Cd2Hg4Se5S (P1) by Stillinger-Weber (force field) => shear modulus (Hill average) 23.44 GPa, Young's modulus (Hill average) 61.49 GPa, highest zone-centre vibration of the computed cell 334.8 cm⁻¹, energy of mixing from CdHg2Se3 and CdHg2S3 in the Cc structure 1.381 meV/atom, Poisson's ratio (Hill average) 0.312, longitudinal speed of sound in a polycrystal 3.419 km/s
SrScAgTe3 (P2_1/m) by GGA-PBEsol => shear modulus (Hill average) 17.51 GPa, Young's modulus (Hill average) 45.78 GPa, Poisson's ratio (Hill average) 0.307, longitudinal speed of sound in a polycrystal 3.213 km/s, transverse speed of sound in a polycrystal 1.695 km/s
NaIBr2 (P63/mmc) by PET-OMat-S (machine-learned potential) => shear modulus (Hill average) 3.04 GPa, Young's modulus (Hill average) 8.37 GPa, elastic constant C11 11.88 GPa, elastic constant C12 6.43 GPa, elastic constant C13 10.37 GPa, elastic constant C33 45.84 GPa
AgPSe (Pnma) by PET-MAD-S 1.6 (machine-learned potential) => shear modulus (Hill average) 12.02 GPa, Young's modulus (Hill average) 33.32 GPa, Poisson's ratio (Hill average) 0.386, longitudinal speed of sound in a polycrystal 3.505 km/s, transverse speed of sound in a polycrystal 1.513 km/s, elastic Debye temperature 179.1 K
Ag2Cu7 (Immm) by PET-OMat-S (machine-learned potential) => shear modulus (Hill average) 29.32 GPa, Young's modulus (Hill average) 81.48 GPa, Poisson's ratio (Hill average) 0.389, longitudinal speed of sound in a polycrystal 4.186 km/s, transverse speed of sound in a polycrystal 1.782 km/s, elastic Debye temperature 253.8 K
Hf3Zr2TaN6 (P3m1) by MACE-MPA-0 (machine-learned potential) => shear modulus (Hill average) 150.2 GPa, Young's modulus (Hill average) 378.8 GPa, elastic constant C11 477.3 GPa, elastic constant C12 148.8 GPa, elastic constant C13 155.1 GPa, elastic constant C33 502.4 GPa
Cd6ZnHg3Se2Te8 (Pm) by Stillinger-Weber (force field) => shear modulus (Hill average) 19.64 GPa, Young's modulus (Hill average) 51.51 GPa, highest zone-centre vibration of the computed cell 255.7 cm⁻¹, energy of mixing from Cd3Hg2SeTe4 and Cd3Zn2SeTe4 in the R3m structure 0.506 meV/atom, Poisson's ratio (Hill average) 0.311, longitudinal speed of sound in a polycrystal 3.312 km/s
NbMoSn4 (I4/mcm) by SevenNet-l3i5 (machine-learned potential) => shear modulus (Hill average) 23.29 GPa, Young's modulus (Hill average) 64.43 GPa, elastic constant C11 116.9 GPa, elastic constant C12 63.45 GPa, elastic constant C13 79.22 GPa, elastic constant C33 179.5 GPa
LaRh2CoGa4 (R-3m) by SevenNet-0 (machine-learned potential) => shear modulus (Hill average) 28.50 GPa, Young's modulus (Hill average) 78.64 GPa, elastic constant C11 178.8 GPa, elastic constant C12 113.7 GPa, elastic constant C13 74.91 GPa, elastic constant C33 127.0 GPa
Nb6WPd (I4/mmm) by MACE-MPA-0 (machine-learned potential) => shear modulus (Hill average) 48.55 GPa, Young's modulus (Hill average) 135.2 GPa, elastic constant C11 272.0 GPa, elastic constant C12 189.8 GPa, elastic constant C13 163.0 GPa, elastic constant C33 317.6 GPa
Bi5Se8 (F-43m) by PET-OMat-S (machine-learned potential) => shear modulus (Hill average) 4.93 GPa, Young's modulus (Hill average) 13.90 GPa, elastic constant C11 31.70 GPa, elastic constant C12 22.71 GPa, elastic constant C44 5.24 GPa, Poisson's ratio (Hill average) 0.410
Hf6HgBiPb (P-6) by PET-OMAD-S (machine-learned potential) => shear modulus (Hill average) 36.53 GPa, Young's modulus (Hill average) 98.84 GPa, highest zone-centre vibration of the computed cell 168.1 cm⁻¹, energy of mixing from Hf6HgBi2 and Hf6HgPb2 in the P-62m structure -3.065 meV/atom, Poisson's ratio (Hill average) 0.353, longitudinal speed of sound in a polycrystal 3.364 km/s
Pt2Pd2Sn (C2/m) by PET-OMat-S (machine-learned potential) => shear modulus (Hill average) 29.77 GPa, Young's modulus (Hill average) 84.54 GPa, Poisson's ratio (Hill average) 0.420, longitudinal speed of sound in a polycrystal 3.831 km/s, transverse speed of sound in a polycrystal 1.425 km/s, elastic Debye temperature 189.7 K
YScIn2N4 (C2/m) by PET-OMAD-S (machine-learned potential) => shear modulus (Hill average) 101.4 GPa, Young's modulus (Hill average) 254.4 GPa, Poisson's ratio (Hill average) 0.254
Pd2Au4In5Sn3 (P1) by PET-OMAD-S (machine-learned potential) => shear modulus (Hill average) 14.19 GPa, Young's modulus (Hill average) 39.72 GPa, highest zone-centre vibration of the computed cell 179.5 cm⁻¹, Poisson's ratio (Hill average) 0.400, longitudinal speed of sound in a polycrystal 2.843 km/s, transverse speed of sound in a polycrystal 1.162 km/s
TaCo2Ni (I-4m2) by EAM (force field) => shear modulus (Hill average) 75.81 GPa, Young's modulus (Hill average) 203.8 GPa, elastic constant C11 291.3 GPa, elastic constant C12 216.4 GPa, elastic constant C13 175.2 GPa, elastic constant C33 261.0 GPa